DFT results

[DFT-r2SCAN] RuCo5Al6 (Cmmm, No. 65): average volume per atom = 11.6 Å³ per atom
[DFT-r2SCAN] MgAg2SiSSe3 (Cm, No. 8), Cl(Se) center (site 1 of 2), site fraction 1/12: total spin magnetic moment of the cell = 1 Bohr magnetons, largest on-site spin moment = 0.257 Bohr magnetons
[HSEsol+SOC] Hf4ZrS8Te2, neutral V(S) center (site 2 of 4) in a sheet, 30-atom host supercell: electron affinity = 4.64 eV
[DFT-PBEsol] Mn6Ge2P (P-62m, No. 189) (remark: doubtful: it relaxed to a cell whose proportions differ from the given one's by over 8%): lowest ω_opt(Γ) (< 0 if imaginary) = 134.1 cm^-1
[PET-OMat-S (machine-learned potential)] Si4GeCSn2 (Pm, No. 6): average volume per atom = 21.4 Å³ per atom
[DFT-r2SCAN] CdSb2(0001) surface (P-3m1, No. 164), 5.5 Å thick layer: mean nearest-neighbor separation = 2.813 Å, slab thickness d between the centres of the outermost atoms = 2.849 Å, minimum distance between any two atoms = 2.813 Å
[DFT-PBEsol] Tl2HfBr2I4 (C2/m): ΔHf = -1.09 eV per atom
[DFT-PBEsol] CaAg2In5 (Immm, No. 71), Li(Ag) center, site fraction 1/6: N(E) within ~0.4 eV of EF = 0.321 states/eV per atom
[r2SCAN+rVV10] Ti5Co6Ni(0 0 1) surface (Immm, No. 71), 5.9 Å thick layer: E_vac − EF = 4.55 eV
[DFT-HSE06] RbTlO (C2/m), (010) surface, 11.0 Å film: valence band maximum below the vacuum level = 3.41 eV
[DFT-r2SCAN] anti-Ruddlesden-Popper Na4OI2, Se(I) center, site fraction 1/10: unit-cell edge length a = 4.633 Å, unit cell dimension c = 15.75 Å, mean distance between the dopant and its 9 nearest neighbours = 3.089 Å, relative change in volume per atom = -1.553 %
[HISS] WMo3C4(1 0 0) surface (Pmn2_1, No. 31), 7.2 Å thick layer (remark: doubtful: the k-mesh, or the interpolation on it, may be too coarse): N(E) within ~0.2 eV of EF = 0.227 states/eV per atom
[DFT-HSE06] ScNbC2(11-20) surface (P6_3/mmc, No. 194), 8.0 Å thick layer: E_vac − EF = 3.47 eV
[PBEsol+DMFT] Zr2PdGe2 (P4/mbm, No. 127), neutral V(Ge) center, 30-atom host supercell: maximum dynamically screened moment of a d shell in the paramagnetic state = 0.013 Bohr magnetons, maximum instantaneous local moment of a d shell = 0.791 Bohr magnetons
[DFT-r2SCAN] CsK2OsO4 (I-4m2, No. 119): magnetic moment = 0.12 μB/atom
[RS-DDH] Mg3Cd3STe5 (P3m1, No. 156), neutral V(Cd) center (next to 3 S and 1 Te), 48-atom host supercell (remark: doubtful: the moment doesn't fit the electron count, so bands are partly filled on this k-mesh): computed largest Eg near the Fermi energy = 1.633 eV, computed HOMO-LUMO energy gap ΔEHL = 0.000 eV, total spin magnetic moment of the cell = 1 Bohr magnetons, largest on-site spin moment = 0.525 Bohr magnetons